Crystal & Symmetry & Theory & Aggregate shear-wave velocity V$_S$ [km/s] & Debye temperature Θ$_D$ from the average sound velocity [K] \\
\hline
magnesium zirconium titanium oxide Mg$_2$Zr$_3$TiO$_{10}$ & Cm & rigid-ion Morse (force field) & 4.153 & 583.5 \\
MgAgGaSe$_2$S & P1 & DFT-PBEsol & 1.886 & 220.1 \\
LiAgAl2TeSe3 & Cm & DFT-PBEsol & 1.944 & 223.2 \\
Sc$_2$C$_3$N$_6$ & C2/m & DFT (r2SCAN) & 4.493 & 672.0 \\
ZrV$_3$Co$_2$ intermetallic & Fmm2 & DFT-PBEsol & 2.463 & 348.2 \\
Sn$_2$GeSiO$_8$ & Cmmm & DFT-PBEsol & 4.327 & 658.5 \\
CuAlSeS & Cc & SevenNet-0 (machine-learned potential) & 2.498 & 305.5 \\
Ti2AgAl3 & R-3m & hybrid DFT (HSE06) & 4.041 & 525.8 \\